DFT results

orthorhombic CdHg2SSe2(100) surface (Cmc2_1, No. 36), d_slab = 19.2 Å by vdW-DF2 → IP 5.77 eV
Al5BN3As3 (P3m1), O substituting for N (site 1 of 3), 1 in 12 by r2SCAN → lattice parameter along the a axis 3.441 angstrom, unit-cell parameter c 17.27 angstrom, avg. dopant–NN distance (4 neighbors) 2.060 angstrom, change in cell volume per atom 0.778 %
monoclinic KAuCl4(001) surface (P2_1/c, No. 14), d_slab = 6.0 Å by HSE06 → IP 7.89 eV
monoclinic Ge5Te6 (C2/m, No. 12) by PET-OMAD-S (machine-learned potential) → formation energy from the elements -0.07 eV per atom
monoclinic Pd8Cu2In(001) surface (C2/m, No. 12), d_slab = 11.8 Å by r²SCAN+rVV10 (remark: doubtful: it includes the strain energy of another functional's geometry) → γ_surf 2.14 J m-2
CdZnGeO4 (Cm), neutral Ge vacancy (6-fold site), 28-atom cell, from the pure elements by HSE06 (remark: doubtful: it includes the strain energy of another functional's geometry) → energy of formation 11.20 eV
La3Bi2S (P-3m1) by PBEsol (remark: without LO-TO splitting) → top zone-centre optical mode 211 cm⁻¹
tetragonal Au2Ag (I4_1/amd, No. 141), neutral Ag interstitial (Ag(i)), 24-atom host supercell by r2SCAN → DOS within ~0.4 eV of EF 0.262 states/eV per atom
tetragonal Y2Pt3AuAl4 (P-4m2, No. 115), neutral Al vacancy (V(Al)) (site 1 of 3), 30-atom supercell, referenced to the pure elements by HSE06 (remark: doubtful: it includes the strain energy of another functional's geometry) → energy of formation 2.62 eV
Pt2AgB (P21/m) by r2SCAN → DOS within ~0.4 eV of EF 0.245 states/eV per atom
tetragonal LaCuCoP2(100) surface (I-4m2, No. 119), d_slab = 5.9 Å by HSEsol → net magnetization 0.20 Bohr magnetons per atom
tetragonal MgYGe(001) surface (I4/mmm, No. 139), d_slab = 15.1 Å by HSE06 (remark: doubtful: it includes the strain energy of another functional's geometry) → γ_surf 0.91 J m-2
tetragonal Au2Cu (I4/mmm, No. 139) by EAM (force field) → cell volume per atom 14.9 Å^3/atom
monoclinic Pb5SnS6(010) surface (C2/m, No. 12), d_slab = 18.7 Å by r²SCAN+rVV10 → γ_surf 0.55 J m-2
tetragonal Hf5Co2Au (I4/mcm, No. 140), neutral Hf interstitial (Hf(i)), 32-atom host supercell by LDA → DOS within ~0.4 eV of EF 0.932 states/eV per atom
AsS2, free-standing 2D crystal by vdW-DF-C09 → CBM depth below vacuum 3.77 eV